[DFT-r2SCAN] tetragonal RhZr₄Mg (#123): plasma energy ħω_p along a = 4.0 eV, plasma frequency ωp along c = 2.2 eV